Q: What does a learned potential give for a-Al<sub>0.405</sub>Si<sub>0.375</sub>Ta<sub>0.12</sub>Y<sub>0.1</sub>O<sub>x</sub>N<sub>y</sub> (N/(N+O) = 0.2)?
A: The specific mass is 3.804 g/cm^3, the atomic density is 77.93 atoms/nm³ and the ⟨CN_cation⟩ is 4.54.

Q: What does r²SCAN+rVV10 give for a-Si<sub>0.5</sub>Y<sub>0.38</sub>Al<sub>0.12</sub>O<sub>1.75</sub> (remark: a learned potential made the glass)?
A: The gravimetric density is 3.656 g/cm^3, the modulus of elasticity is 89.8 GPa, the ⟨CN_cation⟩ is 5.09, the mean nearest-neighbour bond distance is 1.997 angstrom and the formation energy per atom is -3.35 eV atom⁻¹.

Task: estimate the r2SCAN meta-GGA result for B<sub>21</sub>Co<sub>70</sub>P<sub>9</sub> metallic glass (remark: a learned potential made the glass).
Answer: gravimetric density 7.924 g/cm^3, average number of nearest neighbors per atom 11.7, mean nearest-neighbour bond distance 2.377 angstrom and formation energy per atom -0.0580 eV atom⁻¹

Task: estimate the r²SCAN+rVV10 result for amorphous Hf60Si40 oxynitride with 50% N (remark: a learned potential made the glass).
Answer: gravimetric density 7.280 g/cm^3, modulus of elasticity 151 GPa, ⟨CN_cation⟩ 5.14, mean nearest-neighbour bond distance 2.000 angstrom and formation energy per atom -2.37 eV atom⁻¹

Q: What does r²SCAN+rVV10 give for a-Hf<sub>0.66</sub>Al<sub>0.19</sub>Zr<sub>0.15</sub>O<sub>x</sub>N<sub>y</sub> (N/(N+O) = 0.5) (remark: a learned potential made the glass)?
A: The gravimetric density is 8.442 g/cm^3, the modulus of elasticity is 174 GPa, the ⟨CN_cation⟩ is 5.63, the mean nearest-neighbour bond distance is 2.103 angstrom and the formation energy per atom is -2.60 eV atom⁻¹.

Task: estimate the r²SCAN+rVV10 result for amorphous Zn50Ge22W17Al11 oxide (remark: a learned potential made the glass).
Answer: gravimetric density 5.416 g/cm^3, modulus of elasticity 72.6 GPa, ⟨CN_cation⟩ 4.48, mean nearest-neighbour bond distance 1.898 angstrom and formation energy per atom -1.97 eV atom⁻¹

Q: What does r²SCAN+rVV10 give for amorphous Si50La40Ti10 oxide (remark: a learned potential made the glass)?
A: The gravimetric density is 4.314 g/cm^3, the modulus of elasticity is 72.7 GPa, the ⟨CN_cation⟩ is 5.45, the mean nearest-neighbour bond distance is 2.133 angstrom and the formation energy per atom is -3.36 eV atom⁻¹.

Q: What does r²SCAN+rVV10 give for a-Ta<sub>0.5</sub>Bi<sub>0.3</sub>Al<sub>0.12</sub>Nb<sub>0.08</sub>O<sub>2.08</sub> (remark: a learned potential made the glass)?
A: The gravimetric density is 7.305 g/cm^3, the modulus of elasticity is 72.7 GPa, the ⟨CN_cation⟩ is 5.49, the mean nearest-neighbour bond distance is 2.059 angstrom and the formation energy per atom is -2.63 eV atom⁻¹.